Computed values

Calculations on a two-dimensional crystal of NbW4S10 [Cm] (2 layers) with rVV10 yield a work function of 5.85 eV.
With r2SCAN, we obtain for the (11-20) surface of Mg4IrPdIn2 [P-6m2] (6.9 Å film) a work function of 4.13 eV.
With BLYP, we obtain for the (100) surface of Sr2Ni3 [Immm] (6.3 Å film) a work function of 1.40 eV.
Calculations on a (110)-oriented surface of PdAuIn2 [P4/mmm] (4.7 Å film) with PBEsol (remark: doubtful: the k-mesh, or the interpolation on it, may be too coarse) yield a work function of 4.53 eV.
Calculations on a (101)-oriented surface of CsRh2As2 [I4/mmm] (3.8 Å film) with LDA yield a work function of 4.16 eV.
Calculations on a (11-20)-oriented surface of Al2BP2As [P3m1] (5.5 Å film) with TPSS yield a work function of 5.03 eV.
Calculations on Se substituting for I (Se(I)) (site 2 of 2) in a sheet of Bi2STeI2 (1 in 12) with vdW-DF-cx (remark: doubtful) yield a work function of 6.24 eV.
With r2SCAN, we obtain for a (10-10)-oriented surface of ScCo2 [P63/mmc] (12.4 Å film) a work function of 3.40 eV.